Simulation summary

Formula  System  Functional  Remark  150 °C rate constant for desorption as the intact molecule, as log10(k/s⁻¹)  250 °C rate constant for desorption as the intact molecule, as log10(k/s⁻¹)
amorphous SiO₂ with 4.1 OH/nm²  tricarbonyl(trimethylenemethane)ruthenium adsorbed on a full inhibitor layer of trimethoxy(propyl)silane (bound by Si(nPr)(OMe)3 + H* → SiC5H13O2* + CH4O; 2.8 per nm²), 1.45 nm² surface unit cell  transition-state theory on optB88-vdW//r²SCAN+rVV10  not checked against measurements; one patch of a glass that a learned potential made; the slab has a lower form; with estimated vibrations  11.5  12.7